Computed values

Compound  Symmetry  Case  Functional  DOS within ~0.2 eV of E_F [states/eV per atom]  Strain energy E_s [meV/atom]  Uniaxial stress (+ tensile, − compressive) [GPa]
NbMoSSe3  P3m1  +2% uniaxial strain along [1-100]  GFN1-xTB (tight binding)  0.789  2.262  1.883